DFT results

* vanadium oxide (V<sub>6</sub>O<sub>11</sub>) [P-1, no. 2]: r2SCAN, with a core hole mean E<sub>B</sub>(O 1s) with the core hole included 529.45 eV, span of 1s XPS binding energies over all oxygen sites 0.75 eV
* lithium erbium sulfide (LiEr<sub>6</sub>S<sub>8</sub>) [Fm-3m, no. 225]: DFT-PBEsol electron-phonon resistivity at 300 K 20.0 μΩ cm
* CuPt-ordered GaAs<sub>0.5</sub>P<sub>0.5</sub> [R3m, no. 160], temperature: 300: DFT-PBEsol lattice thermal conductivity along the most conductive direction at room temperature from the Boltzmann transport equation with PBEsol 37.33 W m⁻¹ K⁻¹, average lattice thermal conductivity of the isotopically pure crystal at room temperature (BTE, PBEsol) 37.03 W m⁻¹ K⁻¹, PBEsol-BTE ratio of four-phonon to total scattering for heat-transporting modes at room temperature 10.0 %, MFP above which phonons contribute half of κ<sub>L</sub> at room temperature from the Boltzmann transport equation with PBEsol 343.8 nm, κ<sub>lat</sub> (a axis, 300 K, PBEsol BTE) 37.33 W m⁻¹ K⁻¹, b-axis lattice thermal conductivity κ<sub>lat</sub> at room temperature (PBEsol, phonon BTE) 37.33 W m⁻¹ K⁻¹ [expt.: GaAs0.5P0.5 (alloy, F-43m): thermal conductivity 0.14 W/(cm K) (polycrystal, 273 K, Te-, Se- or Si-doped, n = 2-4e18 cm-3)]
* spinel tin nitride, gap: HSE06: Meep, on r2SCAN+rVV10 with the gap of HSE06 best focus (BF) difference between two pitches on the photomask 14.3 nm, dense-line contrast of the mask 99.7 %
* chalcopyrite zinc tin phosphide [I-42d, no. 122]: r2SCAN, from the elastic constants longitudinal sound velocity v<sub>l</sub> (polycrystalline average) 5.35 km/s, v<sub>t</sub> (polycrystal) 3.10 km/s, Debye temperature (T<sub>D</sub>) derived from the elastic tensor 359 K [expt.: Debye temperature 352 K (chalcopyrite)]
* sodium aluminum titanium oxide (NaAl<sub>5</sub>Ti<sub>2</sub>O<sub>12</sub>) [Pbam, no. 55], temperature: 300, mass of: Na, mass: 92.0: Boltzmann equation in r2SCAN, with Na's mass set to 92 κ<sub>l</sub>,avg (300 K, BTE, r2SCAN, mass of one element modified) 8.55 W m⁻¹ K⁻¹, lattice thermal conductivity along the most conductive direction at room temperature (BTE, r2SCAN, atomic mass of one element changed) 17.52 W m⁻¹ K⁻¹, lattice thermal conductivity along the least conductive direction at room temperature (BTE, r2SCAN, one element's atomic mass modified) 3.96 W m⁻¹ K⁻¹, ratio of maximum to minimum directional lattice thermal conductivity at room temperature from the Boltzmann transport equation with r2SCAN and an altered atomic mass for one element 4.43, isotopically pure average lattice thermal conductivity at room temperature (r2SCAN, BTE, one element's mass changed) 8.64 W m⁻¹ K⁻¹, mean relative phonon linewidth at room temperature (BTE, r2SCAN, one element's mass changed) 1.53 %
* thulium molybdenum silicide (Tm<sub>2</sub>Mo<sub>3</sub>Si<sub>4</sub>) [P2<sub>1</sub>/c, no. 14], (100) face: DFT (r2SCAN) E<sub>surf</sub> 1.79 J/m^2
* intermetallic TmMn<sub>6</sub>Sn<sub>6</sub> [P6/mmm, no. 191]: DFT (r2SCAN) (remark: 4f moments left out) total magnetic moment per atom 0.00 Bohr magnetons per atom
* lanthanum copper oxytelluride [P4/nmm, no. 129]: hybrid DFT (HSE06) total magnetic moment per atom 0.00 Bohr magnetons per atom
* BaW4O12 [Im-3m], temperature: 300: hybrid DFT (HSE06) (remark: without scattering by electrons; metallic, and in good metals electrons carry most of the heat; the lattice part leaves out scattering by electrons, so may be too high) largest eigenvalue of the κ<sub>l</sub> tensor at room temperature (HSE06 + BTE) 16.82 W m⁻¹ K⁻¹, orientation-averaged phonon thermal conductivity at room temperature excluding phonon-isotope scattering (BTE with the HSE06 hybrid functional) 16.90 W m⁻¹ K⁻¹, a-axis lattice thermal conductivity at room temperature (BTE, HSE06) 16.82 W m⁻¹ K⁻¹, HSE06 phonon thermal conductivity in the b direction at room temperature from Boltzmann transport theory 16.82 W m⁻¹ K⁻¹, component of the lattice thermal conductivity tensor along c at room temperature (DFT-HSE06, BTE) 16.82 W m⁻¹ K⁻¹
* zirconium germanate [I4<sub>1</sub>/a, no. 88]: r2SCANh high-frequency dielectric constant 4.31, lowest Γ-point optical vibrational wavenumber 173 cm^-1, highest phonon frequency at Γ with the non-analytical term correction 850 cm^-1
* TiPd2Al3 [P4/mmm]: r2SCAN, from the optical spectrum intraband plasma frequency 4.43 eV
* intermetallic BaLaSn [I4/mmm, no. 139]: DFT-PBEsol computed E<sub>g</sub> 0.00 eV
* Cu2CdSiTe2S2 [C2]: an optimally tuned hybrid with spin-orbit coupling computed E<sub>g</sub> 1.76 eV
* CuCdAuSiSe4 [I-4]: DFT (r2SCAN) density ρ 6.28 g/cm^3, decomposition energy (negative if stable) 74 meV atom⁻¹, crystal binding energy relative to isolated atoms 3.27 eV atom⁻¹
* ytterbium zinc phosphide (YbZn<sub>2</sub>P<sub>2</sub>) [P-3m1, no. 164]: DFT (r2SCAN) computed E<sub>g</sub> 0.00 eV
* tantalum germanide (Ta<sub>5</sub>Ge<sub>3</sub>) [I4/mcm, no. 140]: DFT (r2SCAN) minimum plasma energy ħω_p over all directions 3.76 eV, maximum directional plasma frequency ω<sub>p</sub>,max 4.03 eV, resistivity × mean free path (ρλ) 17.1 10⁻¹⁶ Ω m², ρ × λ (best axis) 16.4 10⁻¹⁶ Ω m², ρλ figure of merit along the least favorable axis 18.7 10⁻¹⁶ Ω m², rms group velocity of electrons at the Fermi energy 5.15 10⁵ m/s
* MnP-type platinum monogermanide: DFT (r2SCAN) lowest Grüneisen coefficient of Brillouin-zone-centre vibrations with frequencies exceeding 50 cm⁻¹ 1.23, Grüneisen parameter γ of the highest Γ-point mode 1.23, pressure coefficient of the highest zone-center phonon frequency 1.95 cm⁻¹ per GPa, maximum phonon frequency ω<sub>max</sub> at the Gamma point (no NAC) 253 cm^-1, pressure coefficient of the highest-frequency Raman mode 1.95 cm⁻¹ per GPa, bulk modulus B under hydrostatic conditions 160 GPa
* gadolinium palladium phosphide (Gd<sub>2</sub>PdP<sub>2</sub>) [P6<sub>3</sub>/mmc, no. 194]: DFT (r2SCAN) average volume per atom 21.1 A^3/atom
* Sc3Ge [Pm-3m]: DFT (r2SCAN) density ρ 4.15 g/cm^3, decomposition energy (negative if stable) 154 meV atom⁻¹, crystal binding energy relative to isolated atoms 4.45 eV atom⁻¹, DOS(E<sub>F</sub>) 0.56 per eV per atom
* magnesium iron chromium oxide (MgFeCrO<sub>4</sub>) [Imma, no. 74]: Boltzmann equation in the hybrid HSE06 (remark: without scattering by spins) κ<sub>L</sub>,max/κ<sub>L</sub>,min at room temperature (HSE06, BTE) 1.08, HSE06 lattice thermal conductivity along the least conductive direction at room temperature 29.88 W m⁻¹ K⁻¹, mean phonon thermal conductivity at room temperature from Boltzmann transport with the HSE06 hybrid functional 30.80 W m⁻¹ K⁻¹
* half-Heusler CuMgSn: DFT (r2SCAN) density ρ 5.83 g/cm^3, decomposition energy (negative if stable) -34 meV atom⁻¹, crystal binding energy relative to isolated atoms 3.13 eV atom⁻¹, DOS(E<sub>F</sub>) 0.32 per eV per atom
* HfMnGe [P-62m]: DFT (r2SCAN) hyperbolic window width ΔE 0.00 eV, C* 8, CIELAB L* 76, CIELAB red–green component -4, b* value 7, minimum principal-axis plasma energy ħω_p,min 1.72 eV
* defect chalcopyrite zinc indium selenide: r2SCAN+rVV10 minimum optical vibrational frequency 67 cm^-1, highest phonon frequency at Γ with the non-analytical term correction 239 cm^-1